{"compound": "one N atom on free-standing monolayer h-BN with a four-atom hole (one B and its three neighbours)", "system": "at the transition state for passing through", "method": "r2SCAN+rVV10", "remark": "bonds of the sheet break open; changing places with one of the sheet's atoms may be far easier", "frozen-sheet ν̃_harm of the highest guest mode [1/cm]": 1123, "ω_harm of the guest (2nd highest mode, fixed sheet) [1/cm]": 663, "3rd highest harmonic vibrational frequency of the guest (sheet fixed) [1/cm]": 143}
{"compound": "one S atom on free-standing monolayer 1H-MoS2 with O in place of one S of the upper face", "system": "resting site of an atom coming from above", "method": "r2SCAN+rVV10", "frozen-sheet ν̃_harm of the highest guest mode [1/cm]": 454, "ω_harm of the guest (2nd highest mode, fixed sheet) [1/cm]": 111}
{"compound": "one Br atom on free-standing single-layer 1H-WS₂ with an opposite-face S divacancy of minimal separation", "system": "transition-state structure for through-plane transport", "method": "r2SCAN+rVV10", "remark": "bonds of the sheet break open; new bonds form within the sheet; an electronic state is unsure", "frozen-sheet ν̃_harm of the highest guest mode [1/cm]": 264, "ω_harm of the guest (2nd highest mode, fixed sheet) [1/cm]": 263}
{"compound": "system of one Br atom and a single unsupported 1H-MoS₂ sheet without defects", "system": "landing-site geometry", "method": "r2SCAN+rVV10", "remark": "within the noise", "ω_harm of the guest (2nd highest mode, fixed sheet) [1/cm]": 23, "3rd highest harmonic vibrational frequency of the guest (sheet fixed) [1/cm]": 2}
{"compound": "one H atom on a free-standing graphene sheet with a 21.8° pentagon–heptagon tilt boundary", "system": "transition-state structure for through-plane transport", "method": "r2SCAN+rVV10", "remark": "bonds of the sheet break open", "frozen-sheet ν̃_harm of the highest guest mode [1/cm]": 2211, "ω_harm of the guest (2nd highest mode, fixed sheet) [1/cm]": 1284, "ν̃ of the 3rd highest guest mode (rigid sheet, harmonic, imaginary as negative) [1/cm]": -537}
{"compound": "one S atom on freestanding graphene with a single-ring hole passivated by 6 F atoms, one on each rim atom", "system": "transition-state structure for through-plane transport", "method": "r2SCAN+rVV10", "frozen-sheet ν̃_harm of the highest guest mode [1/cm]": 457, "ω_harm of the guest (2nd highest mode, fixed sheet) [1/cm]": 248, "3rd highest harmonic vibrational frequency of the guest (sheet fixed) [1/cm]": 101}
{"compound": "one Cl atom on free-standing graphene with a divacancy whose 4 rim atoms each carry one H", "system": "at the transition state for passing through", "method": "r2SCAN+rVV10", "frozen-sheet ν̃_harm of the highest guest mode [1/cm]": 457, "ω_harm of the guest (2nd highest mode, fixed sheet) [1/cm]": 329, "3rd highest harmonic vibrational frequency of the guest (sheet fixed) [1/cm]": 112}
{"compound": "one bromine atom on free-standing monolayer hexagonal BN with a four-atom pore made by removing one B and its three neighbours", "system": "transition-state structure for through-plane transport", "method": "r2SCAN+rVV10", "remark": "bonds of the sheet break open; within the noise", "ν̃ of the 3rd highest guest mode (rigid sheet, harmonic, imaginary as negative) [1/cm]": -50}
{"compound": "one B atom on free-standing single-layer 1H-WS₂ with an opposite-face S divacancy of minimal separation", "system": "transition-state structure for through-plane transport", "method": "r2SCAN+rVV10", "remark": "bonds of the sheet break open", "frozen-sheet ν̃_harm of the highest guest mode [1/cm]": 862, "ω_harm of the guest (2nd highest mode, fixed sheet) [1/cm]": 779, "ν̃ of the 3rd highest guest mode (rigid sheet, harmonic, imaginary as negative) [1/cm]": -358}